Calculations on ZnSnAsP [Cc] with GGA-PBEsol yield a V/N of 24 A^3/atom.
Calculations on In-site Zn (Zn_In) (3-fold site) in In2CTe [R3m] (doped with 12.5% zinc) with GGA-PBEsol yield a density of states N(E) averaged over approximately E_F ± 0.4 eV of 0.182 states/eV per atom.